Calculated properties

1. PdTa₂ [#129]: DFT-PBEsol elastic constant C33 289.4 GPa, elastic constant C44 93.73 GPa, Poisson's ratio (Hill average) 0.345, longitudinal speed of sound in a polycrystal 4.505 km/s, transverse speed of sound in a polycrystal 2.191 km/s, elastic Debye temperature 287.3 K
2. C₆HfTa₂W₃ [#123]: DFT-PBEsol elastic constant C33 798.0 GPa, elastic constant C44 171.4 GPa, Poisson's ratio (Hill average) 0.245, longitudinal speed of sound in a polycrystal 6.508 km/s, transverse speed of sound in a polycrystal 3.781 km/s, elastic Debye temperature 566.3 K
3. AlSe₂Sn [#140]: DFT-PBEsol elastic constant C33 99.33 GPa, elastic constant C44 12.99 GPa, highest zone-centre vibration of the computed cell 402.3 cm⁻¹, Poisson's ratio (Hill average) 0.336, longitudinal speed of sound in a polycrystal 3.418 km/s, transverse speed of sound in a polycrystal 1.697 km/s
4. Br₆CdGaRb [#149]: DFT-PBEsol elastic constant C33 14.37 GPa, elastic constant C44 5.61 GPa, Poisson's ratio (Hill average) 0.333, longitudinal speed of sound in a polycrystal 2.365 km/s, transverse speed of sound in a polycrystal 1.183 km/s, elastic Debye temperature 121.4 K
5. RbB2NbO6 [R-3]: DFT-PBEsol elastic constant C33 31.48 GPa, elastic constant C44 12.53 GPa, Poisson's ratio (Hill average) 0.238, longitudinal speed of sound in a polycrystal 4.968 km/s, transverse speed of sound in a polycrystal 2.913 km/s, elastic Debye temperature 407.0 K
6. Cl₂SeZn₂ [#164]: PBEsol+D3 elastic constant C33 43.47 GPa, elastic constant C44 12.06 GPa, Poisson's ratio (Hill average) 0.271
7. Bi₂P₂TiZr₃ [#156]: DFT-PBEsol elastic constant C33 184.4 GPa, elastic constant C44 106.9 GPa, Poisson's ratio (Hill average) 0.262, longitudinal speed of sound in a polycrystal 5.012 km/s, transverse speed of sound in a polycrystal 2.848 km/s, elastic Debye temperature 344.1 K
8. CaPt₃SrZn [#160]: DFT-HSE06 elastic constant C33 185.5 GPa, elastic constant C44 31.20 GPa, Poisson's ratio (Hill average) 0.309, longitudinal speed of sound in a polycrystal 3.913 km/s, transverse speed of sound in a polycrystal 2.057 km/s, elastic Debye temperature 255.5 K
9. Au₂Pd₂Zn [#139]: HISS elastic constant C33 174.2 GPa, elastic constant C44 69.99 GPa, Poisson's ratio (Hill average) 0.376, longitudinal speed of sound in a polycrystal 3.791 km/s, transverse speed of sound in a polycrystal 1.689 km/s, elastic Debye temperature 227.0 K
10. magnesium cyanamide (MgCN₂) [#166]: DFT-PBEsol elastic constant C33 387.1 GPa, elastic constant C44 2.13 GPa, Poisson's ratio (Hill average) 0.389
11. Mg2ScAu [P4mm]: DFT-PBEsol elastic constant C33 61.53 GPa, elastic constant C44 47.18 GPa, Drude plasma energy (mean over directions) 4.617 eV, Drude plasma energy (in the basal plane) 4.541 eV, Drude plasma energy (along c) 4.766 eV, resistivity times mean free path, ρλ (mean over directions) 13.90 10⁻¹⁶ Ω m²
12. Y2ZrCu3 [P-3m1]: DFT-PBEsol elastic constant C33 130.4 GPa, elastic constant C44 29.08 GPa, Drude plasma energy (mean over directions) 3.968 eV, Drude plasma energy (in the basal plane) 4.167 eV, Drude plasma energy (along c) 3.535 eV, resistivity times mean free path, ρλ (mean over directions) 10.75 10⁻¹⁶ Ω m²
13. HfTa₂W₅ [#115]: DFT-PBEsol elastic constant C33 377.7 GPa, elastic constant C44 91.07 GPa, Poisson's ratio (Hill average) 0.332, longitudinal speed of sound in a polycrystal 4.585 km/s, transverse speed of sound in a polycrystal 2.302 km/s, elastic Debye temperature 301.8 K
14. epsilon-Fe2N-type divanadium carbide: DFT-PBEsol elastic constant C33 460.4 GPa, elastic constant C44 141.3 GPa, Poisson's ratio (Hill average) 0.278, longitudinal speed of sound in a polycrystal 8.708 km/s, transverse speed of sound in a polycrystal 4.829 km/s, elastic Debye temperature 728.7 K; vs observed: V2C (phase not stated): Debye temperature = 490 K (calorimetric, low-temperature specific heat)
15. B₂CCu₂La [#139]: DFT-PBEsol elastic constant C33 160.3 GPa, elastic constant C44 66.76 GPa, Drude plasma energy (mean over directions) 4.984 eV, Drude plasma energy (in the basal plane) 5.118 eV, Drude plasma energy (along c) 4.705 eV, resistivity times mean free path, ρλ (mean over directions) 11.13 10⁻¹⁶ Ω m²
16. Ag₂Br₆Te [#148]: DFT (LDA) elastic constant C33 28.59 GPa, elastic constant C44 9.84 GPa, Poisson's ratio (Hill average) 0.326